non-crystalline SiO2 with 4.1 surface OH groups per square nanometer, reaction O-[C5H13O2Si]* + Hf(OtBu)4 → O-Hf(OtBu)3* + [C5H13O2Si]OtBu (Hf(OtBu)4 = tetrakis(tert-butoxo)hafnium) at a full inhibitor layer of trimethoxy(propyl)silane (bound by Si(nPr)(OMe)3 + H* → SiC5H13O2* + CH4O; 2.8 per nm²), less one molecule per cell,, A = 1.45 nm² per cell
functional: HSE06-D3(BJ)//r2SCAN+rVV10
remark: not checked against measurements; one patch of a glass that a learned potential made; the slab has a lower form
energy change of reaction from isolated reactants to adsorbed products: 0.63 eV

a-Si3N4 slab terminated by NH2 (4.3 nm⁻²) and NH (4.3 nm⁻²), reaction triazole → C2H2N3* + H* (by N-H scission, opening one of the surface's Si-N bonds; triazole = 1,2,4-triazole), A = 1.16 nm² per cell
functional: HSE06-D3(BJ)//r2SCAN+rVV10
remark: not checked against measurements; its edge-sharing tetrahedra may be unusually reactive; one patch of a glass that a learned potential made; the slab has a lower form
energy change of reaction from isolated reactants to adsorbed products: -0.92 eV

bare, unpassivated amorphous InGaZnO4, Ga atom (bonded to 3 Cl, and to 2 O of the surface) of intact adsorbed GaCl3, adsorbate coverage of 0.86 per nm²
functional: PBEsol ΔSCF on r2SCAN+rVV10 geometries
remark: its lab check passed, but had no case like this; one small patch, and a learned potential made the glass; partly dissociated, with a bond stretched by over 18%; its calibration, in a metal, may not carry over
Ga 2p3/2 core ionization energy (relative to the vacuum level of the surface with no adsorbate, calibrated using one experimental peak): 1123.74 eV

aqueous cleavage of the Si-N bond of Si(OH)3-N(SiH3)2 (a cluster model of silicon nitride) by NH2OH (by its O), 3 extra explicit H2O, [etchant] = 1 M, associative pathway
functional: r2SCAN-D4/SMD//B3LYP-D4
remark: this method missed its lab check; the change with temperature is unreliable; ωB97M-V's Si-N barriers are far below those from measured etch rates
log10 of the Eyring rate constant per bond (s⁻¹) at 80 °C and 1 M etchant: 0.9

Ru in place of one Mo atom 4.1 Å below the Si-terminated Mo3Si(110) surface
functional: RPBE on rescaled rev-vdW-DF2 geometries
remark: the same calculation in rev-vdW-DF2 missed its lab check on pure metals
Ru_Mo defect formation energy with chemical potentials from solid Ru and solid Mo: 0.43 eV

BF3/anatase-TiO2(101), clean surface, 0.86 intact molecules per nm²
functional: RPBE-D3//r2SCAN+rVV10
remark: not checked against measurements
electronic adsorption energy ΔE_ads, exothermic negative: -0.66 eV

gas-phase reaction between ZrF4 and CH3 yielding ZrF3 and CH3F by abstraction
functional: ωB97X-D3(BJ)
entropy of activation at 298 K and 1 bar (doublet pathway, from separated reactants): -108.9 J/(mol K)
zero-point vibrational energy contribution to the enthalpy of activation from separated reactants along the doublet path: 13.6 kJ mol⁻¹

Si substituting for Hf paired with an O vacancy at the 180° domain wall on (010) in polar orthorhombic (Pca2₁) Hf0.5Zr0.5O2, with the tetragonal pattern reversed and the polar layers in register, which is locally Pbca, cations ordered in planes that alternate along c, charge 0, defect at (0, 0, 0) and (0.25, -0.25, 0.25) of the non-polar parent's cell, 3-fold O site, one defect per 53 Å² of wall
functional: r2SCAN+rVV10
remark: not checked against measurements; the defect partly reverses its neighbours
defect binding energy at the domain wall, where positive values favour binding: -0.027 eV
absolute energy difference between the two domains: 0.001 eV